compound & space group & method & result \\
\hline
TiZrHfS₆ & P3m1, no. 156 & HSE06+D3(BJ) & computed smallest valence-to-conduction band gap at the same k-point 1.095 eV \\
BaLa2S4 & Fd-3m & r2SCAN & static εr 12.7 \\